DFT results

At the WC level, Sr<sub>3</sub>WO<sub>6</sub> [R-3] shows an effective mass of electrons of 1.26 m0.
According to GGA-PBEsol, HfGe<sub>2</sub>SiO<sub>8</sub> [Pm] (lattice parameters set to HfTi<sub>2</sub>SiO<sub>8</sub> values) has an effective mass of electrons of 0.32 m0.
At the GGA-PBE level, SnGeSi<sub>6</sub>O<sub>16</sub> [C2] (biaxial ε<sub>∥</sub> = -2%, (010) plane) shows an effective mass of electrons of 0.75 m0.
According to rev-vdW-DF2, AlB<sub>2</sub>N<sub>3</sub> [Fmm2] has an effective mass of electrons of 0.50 m0.
At the r²SCAN+rVV10 level, Sc5Y2N7 [C2/m] (remark: doubtful) shows an effective mass of electrons of 0.22 m0.
At the GGA-PBEsol level, In<sub>2</sub>AlAs<sub>3</sub> [C222<sub>1</sub>] shows an effective mass of electrons of 0.03 m0.
According to r²SCAN, Pb<sub>2</sub>ZrTiO<sub>6</sub> [P4mm] (biaxial ε<sub>∥</sub> = +2.4%, (001) plane) (remark: doubtful) has an effective mass of electrons of 0.95 m0.
According to LDA (VWN), PbSnI<sub>4</sub> [R-3m] has an effective mass of electrons of 0.31 m0.